Sc2Hf3N4 (P-3m1), Pb substituting for Hf (3-fold site), 1 in 12; BEEF-vdW (remark: doubtful: it includes the strain energy of another functional's geometry); substitution energy 3.3 eV
SrRuGe3 (P63/mmc), (11-20) surface, 9.2 Å film; PET-OMat-S (machine-learned potential); surface energy 0.9 J/m2